Calculated properties

compound & case & functional & remark & result \\
\hline
amorphous SiO$_{0.44}$N$_{1.04}$ on an InAlAs$_{2}$ substrate & - & r²SCAN with hybrid band edges & a learned potential made the glass; this method failed its lab check & conduction-edge offset (SiO0.44N1.04 relative to InAlAs2) 2.588 eV; valence-edge offset (barrier for holes) 1.84 eV \\
Ca$_{5}$Ge$_{3}$/SiGe(001) & - & r²SCAN with HSE06 band edges & - & n-type barrier height 0.52 eV; p-type barrier height 0.52 eV \\
P-62m TaN(10-10) on Pnma Li3PO4(100) & - & r²SCAN+rVV10 with HSE06 band edges & this method failed a lab check: a barrier's change between two metals on one substrate & n-type barrier height 2.65 eV; p-type barrier height 5.32 eV \\
Cr$_{3}$Ge/InAlAs$_{2}$(001) & - & r²SCAN with HSE06 band edges & this method failed its lab check & n-type barrier height 0.43 eV; p-type barrier height 0.93 eV \\
calcium monosilicide/InGaAs$_{2}$(001) & - & r²SCAN with HSE06 band edges & this method failed a lab check: a barrier's change between two contacts on one III–V crystal; this method failed a lab check: a barrier's change between two nitrides or other such compounds on Si or Ge & n-type barrier height -0.39 eV; p-type barrier height 0.91 eV \\
nickel antimonide/c-BN(001) & - & r²SCAN with HSE06 band edges & this method failed its lab check & n-type barrier height 3.47 eV; p-type barrier height 2.31 eV \\
tetragonal zirconia-structured zirconia(001)–silver(111) interface & - & r²SCAN+rVV10 with HSE06 band edges & - & n-type barrier height 1.00 eV \\
PtTe(0001) [R$\bar{3}$m] on a gallium oxide (0001) [R$\bar{3}$c] substrate & - & r²SCAN+rVV10 with HSE06 band edges & this method failed a lab check: a barrier's change between two metals on one substrate & n-type barrier height 2.10 eV; p-type barrier height 2.54 eV \\
La2Sn5 on GaN(10-10) & - & r²SCAN with HSE06 band edges & this method failed its lab check & n-type barrier height 0.78 eV; p-type barrier height 2.37 eV \\
pentatungsten trisilicide (100) [I4/mcm] on a manganese(II) fluoride (100) [P4$_{2}$/mnm] substrate & - & r²SCAN+rVV10 with HSE06 band edges & this method failed a lab check: a barrier's change between two metals on one substrate & n-type barrier height 2.34 eV; p-type barrier height 2.48 eV \\
silicon ditelluride (10$\bar{1}$0) [P$\bar{3}$m1] on a zinc telluride (110) [F$\bar{4}$3m] substrate & - & r²SCAN+rVV10 with HSE06 band edges & this method failed a lab check: a barrier's change between two metals on one substrate & n-type barrier height 1.62 eV; p-type barrier height 0.41 eV \\
amorphous La0.8Al0.2O1.29N0.14 on Si3Ge & - & r²SCAN with hybrid band edges & a learned potential made the glass; this method failed its lab check & conduction-edge offset (La$_{0.8}$Al$_{0.2}$O$_{1.29}$N$_{0.14}$ relative to Si$_{3}$Ge) 1.719 eV; valence-edge offset (barrier for holes) 1.539 eV \\
titanium diboride/aluminum antimonide (001) & - & r²SCAN with HSE06 band edges & this method failed a lab check: a barrier's change between two contacts on one III–V crystal; this method failed a lab check: a barrier's change between two nitrides or other such compounds on Si or Ge & n-type barrier height 0.88 eV; p-type barrier height 0.69 eV \\
lanthanum/SiGe(001) & - & r²SCAN with HSE06 band edges & - & n-type barrier height 0.47 eV; p-type barrier height 0.56 eV \\
yttrium/SiGe(001) & - & r²SCAN with HSE06 band edges & - & n-type barrier height 0.23 eV; p-type barrier height 0.80 eV \\
ScPt/β-Ga$_{2}$O$_{3}$(001) & - & r²SCAN with HSE06 band edges & this method failed its lab check & n-type barrier height -0.02 eV; p-type barrier height 4.21 eV \\
nickel/aluminum antimonide (001) & - & r²SCAN with HSE06 band edges & this method failed a lab check: a barrier's change between two contacts on one III–V crystal; this method failed a lab check: a barrier's change between two nitrides or other such compounds on Si or Ge & n-type barrier height 0.98 eV; p-type barrier height 0.60 eV \\
Si→P substitution at the NiSi(010)/Si(001) junction interface & 1.69×10¹⁴/cm² & HSE06 & an idealized interface; the same calculation in r2SCAN failed its lab check & electron Schottky barrier height 0.61 eV; hole Schottky barrier height 0.54 eV \\
Immm Ti3B4(001) on F-43m ScPtSb(110) & - & r²SCAN+rVV10 with HSE06 band edges & this method failed a lab check: a barrier's change between two metals on one substrate & n-type barrier height 0.78 eV; p-type barrier height 0.00 eV \\
P6422 TaSi2(10-10) on P21/m ZrSe3(001) & - & r²SCAN+rVV10 with HSE06 band edges & this method failed a lab check: a barrier's change between two metals on one substrate & n-type barrier height 0.21 eV; p-type barrier height 0.74 eV \\
Y$_{3}$Si$_{5}$/zinc selenide (110) & - & r²SCAN with HSE06 band edges & this method failed a lab check: a barrier's change between two contacts on one III–V crystal; this method failed a lab check: a barrier's change between two nitrides or other such compounds on Si or Ge & n-type barrier height 0.81 eV; p-type barrier height 1.48 eV \\
zirconium carbide/InAlAs$_{2}$(110) & - & r²SCAN with HSE06 band edges & this method failed a lab check: a barrier's change between two contacts on one III–V crystal; this method failed a lab check: a barrier's change between two nitrides or other such compounds on Si or Ge & n-type barrier height 0.53 eV; p-type barrier height 0.83 eV \\
LaMg$_{3}$(100) [Fm$\bar{3}$m] on a GeAsSe(001) [Pnna] substrate & - & r²SCAN+rVV10 with HSE06 band edges & this method failed a lab check: a barrier's change between two metals on one substrate & n-type barrier height 1.30 eV; p-type barrier height 0.98 eV \\
palladium diantimonide/silicon(110) & - & r²SCAN with HSE06 band edges & this method failed its lab check & n-type barrier height 0.73 eV; p-type barrier height 0.39 eV \\